Task: estimate the DFT-r2SCAN result for the bcc W(110) / C54 TiSi2(001) junction (lowermost crystal listed first, lattice-matched at 11:4 surface cells with up to 1.7% strain, close-packed rows rotated in plane by 12° from the preceding crystal's, axes a, b, c in order of increasing length) (remark: an idealized interface).
Answer: interlayer separation at the W/TiSi2 interface, W underneath 2.25 Å, interfacial W-Si bond length (shortest), lower W and upper TiSi2 2.46 Å and interfacial W-Ti bond length (shortest), lower W and upper TiSi2 2.57 Å

Task: estimate the DFT-r2SCAN result for the Si-terminated fluorite CoSi2(111) / 4 atomic planes of hcp Ru(0001) / Si-terminated fluorite CoSi2(111) junction (bottom-up layer order, 7:13:7 surface meshes in the common cell, largest strain 1.3%, in-plane misorientation of close-packed rows 5° between layers 1 and 2 and 5° between layers 2 and 3, crystal axes of the two leads aligned) (remark: an idealized interface).
Answer: interlayer spacing (between the Ru and the upper CoSi2) 1.89 Å, closest Ru–Si contact between the ruthenium layer and the CoSi2 above it 2.28 Å and closest Ru–Co contact between the ruthenium layer and the CoSi2 above it 2.68 Å

Task: estimate the DFT-r2SCAN result for the fcc Cu(111) / 2 atomic planes of hcp Ti(0001) / fcc Cu(111) junction (listed from the bottom up, matched at 4:3:4 surface cells, strained by up to 0.4%, each crystal's close-packed rows turned from the last one's by 30° then 30°, the two leads twinned) (remark: an idealized interface; a lower structure may exist).
Answer: Ti–Cu interlayer distance (Cu on top) 2.27 Å and shortest interatomic distance between the Ti layer and the Cu above it 2.49 Å

Q: What does DFT-r2SCAN give for the (111) fcc Rh/(0001) C40 TaSi2 heterojunction (listed bottom to top, 3:1 surface-cell match, strain ≤ 1.3%, close-packed rows parallel) (remark: an idealized interface)?
A: The interlayer separation at the Rh/TaSi2 interface, Rh underneath is 2.06 Å, the interfacial Rh-Si bond length (shortest), lower Rh and upper TaSi2 is 2.32 Å and the interfacial Rh-Ta bond length (shortest), lower Rh and upper TaSi2 is 2.62 Å.

Task: estimate the DFT-r2SCAN result for the Mo-terminated A15 Mo3Al(001) / 7 atomic planes of Ta-terminated rock-salt TaN(111) / Mo-terminated A15 Mo3Al(001) junction (films in order from the bottom, supercell of 5/15/5 surface cells, strained ≤ 2.1% to match, close-packed rows of each film at 13° then 13° to those of the film below) (remark: an idealized interface; a lower structure may exist).
Answer: d_interlayer (TaN/top Mo3Al) 1.84 Å, closest N-Mo approach between the TaN and the upper Mo3Al 3.34 Å, closest Ta-Al approach between the TaN and the upper Mo3Al 2.74 Å and closest Ta-Mo approach between the TaN and the upper Mo3Al 2.40 Å

Task: estimate the DFT-r2SCAN result for the D022 Al3Ti(112) / 4 atomic planes of hcp Ru(0001) / D022 Al3Ti(112) junction (stacking sequence from the bottom, 3:13:3 surface-cell match, coherency strain at most 2.6%, relative azimuthal rotation of close-packed rows between neighbours 19° then 19°, twin relationship between the leads) (remark: an idealized interface).
Answer: interlayer spacing (between the Ru and the upper Al3Ti) 2.19 Å, closest Ru–Al contact between the ruthenium layer and the Al3Ti above it 2.44 Å and closest Ru–Ti contact between the ruthenium layer and the Al3Ti above it 2.35 Å

Q: What does DFT-r2SCAN give for the interface between bcc tantalum (110) and fcc aluminum (111) (stacking from bottom to top, 5:6 coincidence cell, strain ≤ 2.3%, close-packed rows rotated by 19° from one crystal to the next) (remark: an idealized interface)?
A: The interlayer spacing at the Ta (bottom)/Al (top) interface is 2.17 Å and the smallest nearest-neighbour Ta–Al separation between the lower tantalum and upper aluminum crystals is 2.72 Å.

Q: What does DFT-r2SCAN give for the CsCl-type RuAl(110) / 4 atomic planes of Mo2N (fcc metal with ordered N in half of its octahedral holes)(001) / CsCl-type RuAl(110) junction (films in order from the bottom, supercell of 7/5/7 surface cells, strained ≤ 1.2% to match, close-packed rows of each film at 9° then 9° to those of the film below) (remark: an idealized interface)?
A: The d_interlayer (Mo2N/top RuAl) is 2.28 Å, the closest N-Al approach between the Mo2N and the upper RuAl is 3.36 Å, the closest N-Ru approach between the Mo2N and the upper RuAl is 2.13 Å, the closest Mo-Al approach between the Mo2N and the upper RuAl is 2.55 Å and the closest Mo-Ru approach between the Mo2N and the upper RuAl is 2.28 Å.

Q: What does r2SCAN+rVV10 give for the Si-terminated fluorite NiSi2(111) / one sheet of graphene / Si-terminated fluorite NiSi2(111) junction (listed from the bottom up, matched at 3:7:3 surface cells, strained by up to 0.7%, each crystal's close-packed rows turned from the last one's by 11° then 11°, the two leads aligned, taking the sheet's zigzag rows) (remark: an idealized interface)?
A: The interlayer spacing (between the graphene and the upper NiSi2) is 3.37 Å and the shortest C-Si distance (between the graphene and the upper NiSi2) is 3.41 Å.

Q: What does DFT-r2SCAN give for the Ir/TiN/Ir sandwich with fcc (111) metal and a 3-plane, N-terminated B1 TiN(111) interlayer (bottom-up layer order, 16:13:16 surface meshes in the common cell, largest strain 0.5%, in-plane misorientation of close-packed rows 14° between layers 1 and 2 and 14° between layers 2 and 3, crystal axes of the two leads aligned) (remark: an idealized interface)?
A: The lower Ir/TiN interfacial interlayer spacing is 1.75 Å, the nearest-neighbour Ir–N spacing (minimum) between the underlying Ir and the TiN is 1.98 Å and the nearest-neighbour Ir–Ti spacing (minimum) between the underlying Ir and the TiN is 2.77 Å.

Q: What does DFT-r2SCAN give for the (111) fcc Ir/(0001) C40 NbSi2 heterojunction (listed bottom to top, 3:1 surface-cell match, strain ≤ 0.9%, close-packed rows parallel) (remark: an idealized interface)?
A: The interlayer separation at the Ir/NbSi2 interface, Ir underneath is 2.12 Å, the interfacial Ir-Si bond length (shortest), lower Ir and upper NbSi2 is 2.36 Å and the interfacial Ir-Nb bond length (shortest), lower Ir and upper NbSi2 is 2.68 Å.

Q: What does DFT-r2SCAN give for the fcc Rh(111) / CsCl-type IrAl(110) junction (listed from the bottom up, matched at 10:5 surface cells, strained by up to 2.7%, close-packed rows parallel) (remark: an idealized interface)?
A: The interlayer separation at the Rh/IrAl interface, Rh underneath is 2.22 Å, the interfacial Rh-Al bond length (shortest), lower Rh and upper IrAl is 2.51 Å and the interfacial Rh-Ir bond length (shortest), lower Rh and upper IrAl is 2.66 Å.

Task: estimate the r2SCAN+rVV10 result for the Si-terminated fluorite CoSi2(111) / one sheet of graphene / Si-terminated fluorite CoSi2(111) junction (listed from the bottom up, matched at 3:7:3 surface cells, each crystal's close-packed rows turned from the last one's by 11° then 11°, the two leads aligned, taking the sheet's zigzag rows) (remark: an idealized interface).
Answer: interlayer spacing (between the graphene and the upper CoSi2) 3.38 Å and shortest C-Si distance (between the graphene and the upper CoSi2) 3.39 Å

Task: estimate the DFT-r2SCAN result for the Os2Al3-type Ru2Al3(110) / Ta-terminated rock-salt TaN(111) (7 atomic planes) / Os2Al3-type Ru2Al3(110) junction (films in order from the bottom, supercell of 4/15/4 surface cells, strained ≤ 3.2% to match, close-packed rows of each film at 11° then 11° to those of the film below) (remark: an idealized interface).
Answer: layer spacing where the lower Ru2Al3 slab meets TaN 2.35 Å, d_min(Al-N) between the bottom Ru2Al3 and the TaN 3.53 Å, d_min(Al-Ta) between the bottom Ru2Al3 and the TaN 2.57 Å, d_min(Ru-N) between the bottom Ru2Al3 and the TaN 3.54 Å and d_min(Ru-Ta) between the bottom Ru2Al3 and the TaN 2.48 Å

Task: estimate the DFT-r2SCAN result for the bcc Mo(110) / L12 Al3Lu(111) junction (listed bottom to top, 18:4 surface-cell match, strain ≤ 2.3%, close-packed rows parallel) (remark: an idealized interface).
Answer: interlayer separation at the Mo/Al3Lu interface, Mo underneath 2.32 Å, interfacial Mo-Al bond length (shortest), lower Mo and upper Al3Lu 2.67 Å and interfacial Mo-Lu bond length (shortest), lower Mo and upper Al3Lu 2.86 Å

Q: What does DFT-r2SCAN give for the fcc Cu(111)/bcc W(110)/fcc Cu(111) sandwich with 2 atomic layers of W (bottom-up layer order, 9:7:9 surface meshes in the common cell, largest strain 1.7%, in-plane misorientation of close-packed rows 7° between layers 1 and 2 and 7° between layers 2 and 3, crystal axes of the two leads aligned) (remark: an idealized interface)?
A: The W–Cu interlayer distance (Cu on top) is 2.25 Å and the shortest interatomic distance between the W layer and the Cu above it is 2.62 Å.

Task: estimate the DFT-r2SCAN result for the Mo2N (fcc metal with ordered N in half of its octahedral holes)(001) / bcc Mo(110) junction (stacking from bottom to top, 3:8 coincidence cell, strain ≤ 2.4%, close-packed rows rotated by 8° from one crystal to the next) (remark: an idealized interface).
Answer: interlayer spacing (between the lower Mo2N and the upper Mo) 2.28 Å, shortest N–Mo distance across the interface between the lower Mo2N and upper Mo slabs 2.09 Å and shortest Mo-Mo distance (between the lower Mo2N and the upper Mo) 2.49 Å

Task: estimate the DFT-r2SCAN result for the MnP-type PtSi(010) / Ta-terminated rock-salt TaN(111) (7 atomic planes) / MnP-type PtSi(010) junction (films in order from the bottom, supercell of 1/4/1 surface cells, strained ≤ 2.9% to match, close-packed rows of each film at 15° then 15° to those of the film below) (remark: an idealized interface; a layer is distorted or partly rebuilt).
Answer: layer spacing where the lower PtSi slab meets TaN 2.19 Å, d_min(Si-N) between the bottom PtSi and the TaN 3.29 Å, d_min(Si-Ta) between the bottom PtSi and the TaN 2.59 Å, d_min(Pt-N) between the bottom PtSi and the TaN 3.48 Å and d_min(Pt-Ta) between the bottom PtSi and the TaN 2.67 Å

Task: estimate the DFT-r2SCAN result for the Mo-terminated A15 Mo3Al(001) / 4 atomic planes of hcp Ru(0001) / Mo-terminated A15 Mo3Al(001) junction (films in order from the bottom, supercell of 4/15/4 surface cells, strained ≤ 2.3% to match, close-packed rows of each film at 14° then 14° to those of the film below) (remark: an idealized interface; a layer is distorted or partly rebuilt; a lower structure may exist).
Answer: interlayer spacing (between the Ru and the upper Mo3Al) 1.40 Å, closest Ru–Al contact between the ruthenium layer and the Mo3Al above it 2.48 Å and closest Ru–Mo contact between the ruthenium layer and the Mo3Al above it 2.36 Å

Q: What does DFT-r2SCAN give for the hcp Ru(0001) / P63/mmc Al3Ir(11-20) junction (stacking from bottom to top, 17:2 coincidence cell, strain ≤ 2.5%, close-packed rows rotated by 9° from one crystal to the next) (remark: an idealized interface)?
A: The interlayer separation at the Ru/Al3Ir interface, Ru underneath is 2.18 Å, the interfacial Ru-Al bond length (shortest), lower Ru and upper Al3Ir is 2.41 Å and the interfacial Ru-Ir bond length (shortest), lower Ru and upper Al3Ir is 2.68 Å.

Q: What does DFT-r2SCAN give for the CsCl-type IrAl(110) / 4 atomic planes of bcc Ta(110) / CsCl-type IrAl(110) junction (films in order from the bottom, supercell of 4/6/4 surface cells, strained ≤ 3.1% to match, close-packed rows of each film at 16° then 16° to those of the film below) (remark: an idealized interface)?
A: The interlayer spacing (between the lower IrAl and the Ta) is 2.35 Å, the minimum Al–Ta separation between the underlying IrAl and the Ta film is 2.81 Å and the minimum Ir–Ta separation between the underlying IrAl and the Ta film is 2.75 Å.

Q: What does DFT-r2SCAN give for the L12 Al3Sc(111) / 3 atomic planes of N-terminated rock-salt TiN(111) / L12 Al3Sc(111) junction (bottom → top, 1:4:1 in-plane cells, strain ε_max = 2.3%, 0° between close-packed rows, aligned leads) (remark: an idealized interface)?
A: The d_interlayer (TiN/top Al3Sc) is 1.15 Å, the closest N-Al approach between the TiN and the upper Al3Sc is 1.99 Å, the closest N-Sc approach between the TiN and the upper Al3Sc is 2.18 Å, the closest Ti-Al approach between the TiN and the upper Al3Sc is 2.92 Å and the closest Ti-Sc approach between the TiN and the upper Al3Sc is 3.04 Å.

Q: What does DFT-r2SCAN give for the C11b MoSi2(110) / 7 atomic planes of Ta-terminated rock-salt TaN(111) / C11b MoSi2(110) junction (listed from the bottom up, matched at 3:7:3 surface cells, strained by up to 3.3%, each crystal's close-packed rows turned from the last one's by 19° then 19°) (remark: an idealized interface; a lower structure may exist)?
A: The layer spacing where the lower MoSi2 slab meets TaN is 2.33 Å, the d_min(Si-N) between the bottom MoSi2 and the TaN is 3.65 Å, the d_min(Si-Ta) between the bottom MoSi2 and the TaN is 2.48 Å, the d_min(Mo-N) between the bottom MoSi2 and the TaN is 3.73 Å and the d_min(Mo-Ta) between the bottom MoSi2 and the TaN is 2.67 Å.

Task: estimate the DFT-r2SCAN result for the fcc Cu(111) / 4 atomic planes of bcc Ta(110) / hcp Ru(0001) junction (films in order from the bottom, supercell of 25/18/22 surface cells, strained ≤ 1.4% to match, close-packed rows of each film at 10° then 5° to those of the film below) (remark: an idealized interface).
Answer: out-of-plane separation Δz between adjacent Ta and lower Cu layers 2.31 Å and minimum interatomic distance d_min(Cu–Ta) across the Cu(bottom)/Ta interface 2.52 Å